According to SevenNet-l3i5 (machine-learned potential), Ti2Nb2MoNi (No. 99) (+3% biaxial strain in the (110) plane) has a volume of 16 Å³/atom.

At the PET-MAD-S 1.6+D3(BJ) (machine-learned potential) level, SrLaAsSe (No. 5) shows a volume of 30 Å³/atom.